{"formula": "Ba3B2Te6", "sg": "R-3c", "xc": "hybrid DFT (HSE06)", "volume per atom [Å3/atom]": 37.5}
{"formula": "Li4Ca2MgSi2N6", "sg": "C2/m", "xc": "DFT (r2SCAN)", "calculated density [g/cm³]": 2.82, "signed distance to the hull of all other phases (positive above) [meV atom⁻¹]": -12, "cohesive energy per atom [eV/atom]": 4.49}
{"formula": "AlNiCoZr", "sg": "No. 216", "xc": "DFT (r2SCAN)", "ΔH_f [eV/atom]": -0.57}
{"formula": "L-Ta3LiO8 (102) surface", "xc": "DFT (r2SCAN)", "E_surf [J/m^2]": 1.14}
{"formula": "Sn8Zn8Cu16OTe7Se24", "sg": "No. 8", "xc": "HSEsol", "ΔH_f [eV/atom]": -0.47}
{"formula": "Li2Cs2SeS", "sg": "No. 11", "xc": "hybrid DFT (HSE06)", "computed band gap [eV]": 3.40}
{"formula": "Be4PoSe3", "sg": "No. 25", "xc": "hybrid DFT (HSE06)", "computed band gap [eV]": 1.89}
{"formula": "TiFeTe", "sg": "No. 216", "xc": "DFT (r2SCAN)", "magnetic moment [μB/atom]": 0.00}
{"formula": "PtRb6Te2 (101) surface", "sg": "No. 71", "xc": "r²SCAN+rVV10", "ionization energy [eV]": 2.85}
{"formula": "WBaRaO5", "sg": "No. 12", "xc": "DFT (r2SCAN)", "magnetic moment [μB/atom]": 0.00}
{"formula": "Be2ZnCdS4", "sg": "No. 7", "xc": "r²SCAN+rVV10", "ΔH_f [eV/atom]": -1.03}
{"formula": "Ti5RbO8", "sg": "No. 6", "xc": "DFT (r2SCAN)", "remark": "the magnetic order is undecided", "maximum atomic magnetic moment μ_max [Bohr magnetons]": 0.42, "saturation magnetization [T]": 0.07, "energy gain of the FM state over the most stable alternative spin configuration [meV per magnetic atom]": 0.0}